Simulation summary

Sr2BiF2 (strontium bismuth fluoride) (space group I4/mmm)
functional: r2SCAN
⟨q_Bader⟩(Sr): 1.57 e
⟨q_Bader⟩(Bi): -1.39 e
⟨q_Bader⟩(F): -0.88 e

TlSnSe3 (space group P-1)
functional: r2SCAN+rVV10
thallium 6s occupation number per atom: 1.9
VBM-referenced center of mass of the occupied Tl 6s partial DOS: -4.41 eV
thallium 6p occupation number per atom: 0.9
tin 5s occupation number per atom: 1.3
VBM-referenced center of mass of the occupied Sn 5s partial DOS: -7.85 eV
tin 5p occupation number per atom: 2.1

Sr2SnGeTe4 (space group P2/m)
functional: r2SCAN+rVV10
tellurium 5s occupation number per atom: 1.8
VBM-referenced center of mass of the occupied Te 5s partial DOS: -10.65 eV
tellurium 5p occupation number per atom: 4.8
VBM-referenced center of mass of the occupied Te 5p partial DOS: -1.98 eV

YFeRuGe2 (yttrium iron ruthenium germanide) (space group I-4m2)
functional: r2SCAN
compression modulus: 134 GPa

Sr5Ge2As (space group I4/mcm)
functional: r2SCAN
logarithmic volume derivative of the magnetic moment: -0.16
K: 34.6 GPa

Hf3Au2In3 intermetallic (space group P-62m)
functional: r2SCAN
hafnium 5d occupation number per atom: 3.1
occupied Hf 5d band center relative to the Fermi level: -2.42 eV
gold 5d occupation number per atom: 9.4
occupied Au 5d band center relative to the Fermi level: -5.69 eV
indium 5s occupation number per atom: 1.1
occupied In 5s band center relative to the Fermi level: -6.05 eV

Sr2RhPdBi2 intermetallic (space group Ibam)
functional: r2SCAN+rVV10
bismuth 6p occupation number per atom: 4.0
occupied Bi 6p band center relative to the Fermi level: -2.81 eV

Cd2Si(P2O7)2 (space group C2/c)
functional: HSE06
calculated electronic band gap: 6.19 eV

Na2NpMoO6 (sodium neptunium molybdenum oxide) (space group P21/c)
functional: r2SCAN+U
magnetic polarization J: 0.28 T

CsNaIn2I4 (cesium sodium indium iodide) (space group P2/m)
functional: r2SCAN+rVV10
electron effective mass along a direction 6° from [001]: 0.35 m_0
electron effective mass me* along the b direction: 0.41 m_0
me* at 6° from the (100) plane normal: 0.96 m_0

Sr2NpPuN4 (strontium neptunium plutonium nitride) (space group P2/m)
functional: r2SCAN
mean Sr Bader volume: 17.4 Å^3
mean Np Bader volume: 17.5 Å^3
mean Pu Bader volume: 17.5 Å^3
mean N Bader volume: 15.8 Å^3

FeRu6Al5 intermetallic (space group Cmmm)
functional: r2SCAN
dNN(Fe–Ru): 2.56 Å
dNN(Ru–Al): 2.56 Å